Calculated properties

Na<sub>2</sub>ZrO<sub>6</sub>H<sub>6</sub> (R3) by r²SCAN, of the electrons alone, at long wavelengths -> birefringence 0.037, refractive index 1.644
aluminum tantalum oxide (AlTaO<sub>4</sub>) (C2/m) by r²SCAN, of the electrons alone, at long wavelengths -> birefringence 0.087, refractive index 1.910